{"compound": "Ru2SrSiP", "space_group": "I4mm", "method": "r²SCAN", "calculated energy gap [eV]": 0.00}
{"compound": "ordered NiGe0.25Si0.75", "space_group": "Pmn2_1", "system": "(100) face, d_slab = 8.3 Å", "method": "HSE06", "calculated energy gap [eV]": 0.00}
{"compound": "Sc4Ni3PtCu4Sn4", "space_group": "P-43m", "method": "r²SCAN", "calculated energy gap [eV]": 0.00}
{"compound": "NiCo4", "space_group": "C2/m", "system": "(100) face, d_slab = 7.1 Å", "method": "PBEsol+DMFT", "calculated energy gap [eV]": 0.00}
{"compound": "Pb2SrSe3", "space_group": "C2/m", "method": "HISS", "calculated energy gap [eV]": 1.71}
{"compound": "K3RbC4O4", "space_group": "Amm2", "method": "HSE12", "calculated energy gap [eV]": 3.80}
{"compound": "Cu2SiSe3", "space_group": "Imm2", "system": "(010) face, d_slab = 11.5 Å", "method": "vdW-DF3-opt1", "calculated energy gap [eV]": 0.00}
{"compound": "Zn2IrMg2", "space_group": "C2/c", "system": "(100) face, d_slab = 9.1 Å", "method": "r2SCAN-L", "calculated energy gap [eV]": 0.00}
{"compound": "La3P2", "space_group": "R-3m", "system": "(11-20) face, d_slab = 6.2 Å", "method": "r²SCAN", "calculated energy gap [eV]": 0.00}
{"compound": "Cd2FeMn7Ta2", "space_group": "Pm", "method": "PBEsol", "calculated energy gap [eV]": 0.00}
{"compound": "In2Te", "space_group": "P-3m1", "system": "(0001) face, d_slab = 5.5 Å", "method": "HSE06", "calculated energy gap [eV]": 1.19}
{"compound": "In3Ag", "space_group": "P-6m2", "method": "HSE06", "calculated energy gap [eV]": 0.00}
{"compound": "ZnCdMgSe3", "space_group": "P3m1", "method": "r²SCAN", "calculated energy gap [eV]": 1.59}
{"compound": "Ca5Au4Ge", "space_group": "P4/mmm", "system": "(101) surface, 10.4 Å film", "method": "HSE06", "calculated energy gap [eV]": 0.00}
{"compound": "Pd4PtRh", "system": "(001) film, roughly 13 angstroms thick, using the ordered phase's crystallographic axes, outermost palladium atoms replaced by copper", "method": "r²SCAN", "calculated energy gap [eV]": 0.00}
{"compound": "BiNbZr2", "space_group": "P4/mmm", "system": "(110) face, d_slab = 15.5 Å", "method": "PBEsol", "calculated energy gap [eV]": 0.00}
{"compound": "MgY3Ir2", "space_group": "P4/mmm", "system": "(110) surface, 9.8 Å film", "method": "HSE03", "calculated energy gap [eV]": 0.00}
{"compound": "Nb5Mo3", "space_group": "P4/mmm", "system": "(110) surface, 9.1 Å film", "method": "PBEsol", "calculated energy gap [eV]": 0.00}
{"compound": "Zn2MgTe3", "space_group": "I-4m2", "system": "(100) face, d_slab = 8.7 Å", "method": "MS0", "calculated energy gap [eV]": 2.27}
{"compound": "Ru2LaSiAs", "space_group": "I4mm", "system": "(100) face, d_slab = 12.6 Å", "method": "r²SCAN", "calculated energy gap [eV]": 0.00}
{"compound": "Mg2Ge2PSbAs2", "space_group": "C2", "method": "GLLB-SC", "calculated energy gap [eV]": 1.57}
{"compound": "Ba2TaNbO6", "space_group": "Fm-3m", "method": "LDA", "calculated energy gap [eV]": 0.00}
{"compound": "Mg4Ag3Sn", "space_group": "R-3m", "method": "LDA", "calculated energy gap [eV]": 0.00}
{"compound": "CoRhTa4", "space_group": "P4/mcc", "method": "HSE06", "calculated energy gap [eV]": 0.00}